| Formula | Symmetry | System | Method | Young's modulus (at small strain) [GPa] |
|---|---|---|---|---|
| zinc telluride (ZnTe) | F-43m | stretched along [110], otherwise unconstrained | DFT-r2SCAN | 68 |
| zinc(II) oxide (ZnO) | P6_3mc | hexagonal wurtzite, tensile loading parallel to [2-1-13], cell otherwise free to deform | DFT-r2SCAN | 119 |